According to scalar-relativistic r2SCAN, an isolated neutral Li–W atom pair (for the lowest state found, signed by the polarity of the tungsten end) has a μ(R = 0.4 Å) of 0.81 D, a μ(R = 0.45 Å) of 0.99 D, a μ(R = 0.5 Å) of 1.19 D, a μ(R = 0.6 Å) of 1.60 D, a μ(R = 0.7 Å) of 1.90 D and a μ(R = 0.8 Å) of 1.97 D.